Crystal & Symmetry & System & Method & Remark & Result \\
\hline
wurtzite aluminum nitride & - & defect pair of a Ca dopant on an Al site and a N vacancy defect (Ca$_{Al}$–Vac$_{N}$), net spin 1 μB at charge +1 and 0 μB at charge 0 & HISS & such values missed their lab check & Franck–Condon energy E$_{FC}$ in final charge state +1, from the ground-state geometry of initial charge state 0 1.29 eV; Huang–Rhys factor in charge state +1, starting from the geometry of charge state 0 40; 1D effective phonon energy ħΩ, charge +1, +1/0 CCD 28 meV; Franck–Condon energy E$_{FC}$ in final charge state 0, from the ground-state geometry of initial charge state +1 1.39 eV; Huang–Rhys factor in charge state 0, starting from the geometry of charge state +1 35; 1D effective phonon energy ħΩ, charge 0, +1/0 CCD 35 meV \\
amorphous In-Zn-O with In:Zn = 1:3 & - & O atom (bonded to 1 In and 3 Zn; 3.93 Å from the defect) at an O vacancy (charge +2; the missing O was bonded to 4 Zn; nearest metals Zn at 1.9 Å, Zn at 2.1 Å, Zn at 2.4 Å, Zn at 2.9 Å and Zn at 2.9 Å) & r2SCAN & not checked against measurements; a learned potential made the glass; without the cell's charged background, about 0.2 eV higher per unit of positive charge; with the core hole its sign may differ & O 1s binding energy shift in the initial-state approximation, relative to the O mean in the pristine film -0.08 eV; initial-state ΔBE(O 1s) vs. the same atom without the defect 0.18 eV \\
amorphous In-Zn-O with In:Zn = 5:1 & - & In atom (bonded to 6 O; to 5 O without the defect; 3.61 Å from the defect) at an O vacancy (charge +2; the missing O was bonded to 3 In and 1 Zn; nearest metals Zn at 1.3 Å, In at 2.3 Å, In at 2.4 Å, In at 2.9 Å and Zn at 3.2 Å) & r2SCAN & not checked against measurements; a learned potential made the glass; includes a lasting rearrangement of the glass; without the cell's charged background, about 0.2 eV higher per unit of positive charge; with the core hole its sign may differ & In 1s binding energy shift in the initial-state approximation, relative to the In mean in the pristine film 0.41 eV; initial-state ΔBE(In 1s) vs. the same atom without the defect 0.11 eV \\
Sc in place of one Mo atom 0.7 Å below the stepped Mo(321) surface & - & - & RPBE on rescaled rev-vdW-DF2 geometries & the same calculation in rev-vdW-DF2 missed its lab check on pure metals & E$_{sub}$ (Sc replacing Mo, solid Sc and Mo as references) -0.97 eV; E$_{segr}$ from a like site at 4.0 Å depth to this site (negative if exothermic) -0.95 eV \\
(10$\bar{1}$4) surface of NiCl$_{2}$ & - & reaction Ni* + 2 Cl* + Hacnac(g) → Ni vacancy + NiCl(acnac)(g) + HCl(g) (acnac = 4-iminopent-2-en-2-olate) at a top Ni atom (originally bonded to 5 Cl), 1.44 nm² cell & r2SCAN+rVV10 & this method missed its lab check on which materials etch; another spin state is close in energy & overall reaction energy per atom removed 3.01 eV \\
reaction Al(iPr-amd)(CH3)2* → Al(iPr-amd)(CH3)* + CH3* on Co(0001) & - & iPr-amd: N,N'-diisopropylacetamidinate & RPBE//rev-vdW-DF2 & no saddle, as the path falls straight to the products; the reactant is unbound in this method, so this means little & peak energy of the proposed reaction pathway with respect to the adsorbed reactant 1.78 eV \\
rock salt AlN with P on 2.08% of the anion sites & - & stress-free, Al48PN47 cell & HSE06 on r2SCAN+rVV10 geometries & this method missed its lab check & calculated bandgap (counting any defect levels) 5.10 eV \\
GaN/Si$_{3}$N$_{4}$ heterostructure formed on the polar surfaces of GaN & - & N atom (bonded to 4 Si at 1.85 to 2.07 Å; 3.2 Å from the defect's centre; 5.5 Å into the amorphous Si3N4 from the interface at the N face (000-1) of GaN) at an N vacancy (charge +3; 3.7 Å into the amorphous Si3N4 from the interface at the Ga face (0001) of GaN) in a stack & PBEsol ΔSCF on HSE06 geometries & atoms' shifts narrowly missed their lab check; one small model of the interface; includes a wider rearrangement of the stack; a bond of the stack has broken; a lower structure may be missing & N 1s core-level shift relative to the same atom in the defect-free structure 2.07 eV; N 1s ΔBE, initial-state part (with defect minus without, same atom) 2.51 eV; final-state relaxation contribution to the N 1s BE shift vs. the same atom with no defect -0.44 eV \\
bare TiN(100) & - & surface Ti atom (bonded to 5 N, and to W of the adsorbate; level with the adsorbate-free surface's top heavy atom) beside the adsorbed product of the step W(CO)6 → W(CO)5* + CO*, coverage 0.86 per nm² & PBEsol ΔSCF on r2SCAN+rVV10 geometries & its lab check passed, but had no case like this; the program warned about the relaxation's electronic state; the product may have lower forms & titanium 2p3/2 core-electron binding energy shift (ΔCEBE) from the same level in the substrate 0.21 eV \\
dissociation of adsorbed Ni(CH$_{2}$CHCH$_{2}$)$_{2}$ into adsorbed Ni(CH$_{2}$CHCH$_{2}$)(CH$_{2}$CHCH) and H on CH$_{3}$-precovered Al/Ni-terminated NiAl(110) (6.4 CH$_{3}$/nm²) & - & 0.94 nm² cell & harmonic transition-state theory on optB88-vdW//rev-vdW-DF2 & the same calculation in rev-vdW-DF2 missed its lab check on clean surfaces' barriers; the barrier may be far too high, as the path may not begin at the reactant's lowest pose; may be too fast, as any rise to the separated fragments isn't counted & log10(k$_{f}$/s⁻¹) at 200 °C -1.1; log10(k$_{f}$/s⁻¹) at 300 °C 1.2; log10(k$_{f}$/s⁻¹) at 400 °C 2.7; base-10 logarithm of the reaction probability per incident gas molecule at 300 °C, if not blocked by the layer -8.6 \\
(2×1) Si(100) with Br on every dimer atom, one each & - & etch step (*Si)2SiBr2 + Cl(g) → (*Si)SiBr2Cl + *Si• (Cl• breaking the Si-Si back bond; once the site has reacted with 1 Br2), 1.18 nm² cell & rev-vdW-DF2//r2SCAN+rVV10 & r2SCAN+rVV10 missed its lab check on barriers; includes the strain of a crowded layer; its electronic state is in doubt; one ligand starts as a bridge to another atom; other bonds change too; semilocal DFT tends to lower or remove radicals' barriers; without the halogen atom's spin-orbit coupling & apparent activation barrier relative to the separated reactants -0.45 eV \\
splitting of chemisorbed CH$_{3}$O into adsorbed CH$_{3}$ and an oxygen adatom on Al-terminated Ni$_{2}$Al$_{3}$(10$\bar{1}$1) & - & - & optB88-vdW//rev-vdW-DF2 & the same calculation in rev-vdW-DF2 missed its lab check & activation energy from the adsorbed reactant 1.56 eV \\
complexation equilibrium [Bi(H$_{2}$PO$_{4}$)(H$_{2}$O)$_{7}$]²⁺ + H$_{2}$PO$_{4}$⁻ ⇌ [Bi(H$_{2}$PO$_{4}$)$_{2}$(H$_{2}$O)$_{4}$]⁺ + 3 H$_{2}$O in water & - & ligand, in any protonation state: phosphate & LC-ωPBE-D3(BJ)/SMD//B3LYP-D4 with no outer waters & the same calculation in ωB97M-V/SMD missed its lab check; the method's mean absolute error on like measurements is 10.4 log units & log10 of the association constant at 25 °C 12.3 \\
reaction of SiF$_{2}$(NH$_{2}$)$_{2}$ with NH$_{3}$ to form SiF(NH$_{2}$)$_{3}$ and HF in the gas phase & - & - & ωB97M-V//ωB97X-D3(BJ) & this method missed its lab check on activation energies; the saddle lies below the separated products & ΔH‡ (298 K, singlet path, vs. separated reactants) 76.6 kJ/mol \\
antipolar orthorhombic Pbca HfO$_{2}$ with cation fractions of 6.25% silicon and 6.25% cerium & - & stress-free, one quasi-random Hf28Si2Ce2O64 cell & r2SCAN+rVV10 & - & effective coordination number of silicon 4.3; mean Si bond length 1.723 Å; effective coordination number of hafnium 6.7; mean Hf bond length 2.131 Å; effective coordination number of cerium 6.7; mean Ce bond length 2.260 Å \\
zinc-blende InP & F-43m & Sn on In's site next to a vacancy of P, charge +1, spin 1/2, about Cs symmetry, nucleus: In with 4 P at 2.55 to 2.57 Å, 7.27 Å from the atom with the most spin, mean of 2 alike & PBEsol on HSE06 geometries & this charge is never the stable one & integrated spin magnetization in the atom's Voronoi volume 0.012 electrons \\
bare monoclinic ZrO2(-111) & - & O atom (in C12H10Co2O6; bonded to C; one of 4 alike) of reacted dicobalt hexacarbonyl tert-butylacetylene (rearranged), coverage 0.75 per nm² & r2SCAN ΔSCF on r2SCAN+rVV10 geometries & not checked against measurements; other products may be lower & initial-state part of the O 1s shift (relative to O bonded to C in gaseous CCTBA) 0.62 eV \\
splitting of chemisorbed MoOBr$_{3}$ into adsorbed MoBr$_{3}$ and an oxygen adatom on Si-terminated Mo$_{5}$Si$_{3}$(110) & - & - & rev-vdW-DF2 & this method puts whole depositions too far uphill & energy change of the surface reaction, each species adsorbed on its own -1.25 eV \\
amorphous HfO$_{2}$ with a surface OH density of 6.7 nm⁻² & - & C atom (bonded to N and 3 C) of intact adsorbed tBuNH2, coverage 0.84 per nm² & r2SCAN+rVV10 & one small patch, and a learned potential made the glass & internuclear distance of the carbon-nitrogen bond 1.49 Å; shortest C–C bond length 1.52 Å; upper end of the C–C bond-length range 1.53 Å; height relative to the topmost heavy atom of the surface before adsorption -0.1 Å \\
silicon carbide & F$\bar{4}$3m & Si-site V at the Si core of the 90° Lomer dislocation, Burgers vector 1/2⟨110⟩, line along ⟨110⟩, glide plane (001), core structure: 5/7 ring, one defect per 12.3 Å of line & r2SCAN & the crystal between the cell's cores is strongly sheared & nearest-neighbor distance of V at the dislocation core, charge state 0 1.99 Å; net atomic charge of V at the dislocation core from Löwdin population analysis, charge state 0 1.13 e; Hirshfeld-projected atomic moment of vanadium at the dislocation core for defect charge 0 0.99 μB; core-centre distance of the minimum-energy site, charge 0 1.9 Å; percentage excess in Voronoi volume, in the pristine core, at its preferred site in charge state 0 14.5 % \\
t-phase (P42/nmc) ZrO$_{2}$ with an uncompensated O-vacancy concentration of 1.56% of O sites & - & clamped to the polar phase's (001) plane at -2% biaxial strain, in its own lowest orientation, Zr32O63 cell & LDA & the same calculation in r2SCAN+rVV10 missed its lab check & energy relative to the polar o-phase (Pca2_1) film -7.9 meV per formula unit \\
amorphous In-Ga-Zn oxide (In:Ga:Zn = 2:1:3) & - & O atom (bonded to 3 In and 1 Zn; 3.25 Å from the defect) at interstitial H (charge -1; as H on metal; nearest metals Ga at 1.6 Å, In at 2.1 Å, In at 2.9 Å, Zn at 3.4 Å and Ga at 3.7 Å) & r2SCAN & such values missed their lab check; a learned potential made the glass; usually not the lowest form at this charge; includes a lasting rearrangement of the glass; the sign means little, as η is near 1 & C_Q (e²qQ/h) of ¹⁷O 4.11 MHz; quadrupolar asymmetry parameter η$_{Q}$ 0.92 \\
amorphous In-Ga-Zn-O (In:Ga:Zn = 3:1:1) & - & In atom (bonded to 6 O; 2.88 Å from the defect) at an O vacancy holding two H (charge 0; as two H on metals; the missing O was bonded to 4 In; nearest metals In at 2.1 Å, In at 2.2 Å, In at 2.4 Å, In at 2.6 Å and In at 3.8 Å) & r2SCAN & such values missed their lab check, which had only other elements; a learned potential made the glass; the structure isn't a minimum in HSE06 & ¹¹⁵In nuclear quadrupole coupling constant (C_Q) 229 MHz; quadrupolar asymmetry parameter η$_{Q}$ 0.39 \\
amorphous SiO$_{2}$ with a surface F coverage of 4.1 nm⁻² & - & etch step (*O)2SiF2 + CF3(g) → (*O)SiF2• + *OCF3 (CF3• breaking the Si-O back bond, from the O side), at a site with one Si that starts bonded to F at 1.56, F at 1.58, O at 1.60 and O at 1.61 Å, whose 1.61 Å bond breaks, 1.45 nm² cell & r2SCAN+rVV10 & one patch of a glass that a learned potential made; one site of one small amorphous model; the surface is metastable, as it has a lower form & newly formed O–C bond distance in the product state 1.37 Å \\
an extra Sb atom in amorphous sp²-bonded BN & - & mean over cells' lowest sites & r2SCAN+rVV10 on r2SCAN geometries & not checked against measurements; the glass is a bond-switching model; the guest binds to a flaw of the glass in some cells; an electronic state is unsure & (0/−) charge transition level above the VBM 1.54 eV \\
a single Mn adatom at a close-packed step of Rh(100) & - & - & transition-state theory on r2SCAN+rVV10 with PBEsol's prefactor & this method missed its lab check on barriers; the program warned about an electronic state; the slab's magnetism may be an artefact & adatom jump rate per path on the terrace at 25 °C 34 s⁻¹; adatom jump rate per path on the terrace at 100 °C 5500 s⁻¹; adatom jump rate per path on the terrace at 250 °C 1.9e+06 s⁻¹; adatom jump rate per path on the terrace at 400 °C 4.6e+07 s⁻¹ \\
β-Si$_{3}$N$_{4}$(0001) covered with NH$_{2}$ (6.0 nm⁻²) and NH (6.0 nm⁻²) & - & band of the twist of NH2 bonded to Hf and Si (mixed with the wag of NH2 bonded to Hf and Si; 2 modes per cell) at the reacting site after the step N-H* + HfCl4 → N-HfCl3* + HCl, 1.5 nm² cell & PBEsol & such values missed their lab check in r2SCAN+rVV10; the product may have lower forms & intensity-weighted ⟨ν̃_harm⟩ 943 cm-1 \\
zinc-blende AlP & F-43m & Bi on P's site & r2SCAN & - & bismuth Bader net charge at a total defect charge of 0 -1.85 e \\
C on Si's site with added H near the interface of pseudomorphic Si0.75Ge0.25 on Si(001) & - & 3.4 Å into the Si0.75Ge0.25 from interface 1 & r2SCAN & one site in one model; not checked against measurements & E$_{bind}$(H) referenced to H interstitial 8.3 Å deep in Si$_{0.75}$Ge$_{0.25}$, E$_{F}$ at valence-band maximum of Si$_{0.75}$Ge$_{0.25}$, positive for binding 0.76 eV; dissociation energy to interstitial H 8.3 Å inside the Si$_{0.75}$Ge$_{0.25}$, Fermi level at the middle of the Si$_{0.75}$Ge$_{0.25}$ band gap 0.98 eV; binding energy (positive if bound) relative to interstitial H 8.3 Å into the Si$_{0.75}$Ge$_{0.25}$, Fermi level at the CBM of Si$_{0.75}$Ge$_{0.25}$ 0.74 eV \\
dissociation of Ni(PF$_{3}$)$_{4}$* into Ni(PF$_{3}$)$_{3}$* and PF$_{3}$* on the Ni/Si-terminated NiSi(111) surface precovered with 2.6 Si atoms per nm² & - & 1.54 nm² cell & rev-vdW-DF2 & this method missed its lab check on clean surfaces' barriers & activation energy from the adsorbed reactant 0.98 eV; TS energy vs. gas-phase reactant 0.44 eV \\
gaseous Hdmamp & - & name: 1-dimethylamino-2-methyl-2-propanol & G0W0@ωB97X-D3(BJ)//ωB97X-D3(BJ) & - & electron binding energy of occupied level 13, numbered downward from the highest with degenerate levels taken together 18.7 eV; electron binding energy of occupied level 14, numbered downward from the highest with degenerate levels taken together 20.0 eV \\
the product complex of the gas-phase ligand exchange WOF4 + SiCl(CH3)3 → WOClF3 + SiF(CH3)3 & - & singlet & r2SCAN-D4//ωB97X-D3(BJ) & not checked against measurements & H$_{rel}$ (298 K, separated reactants as zero) -70.8 kJ/mol \\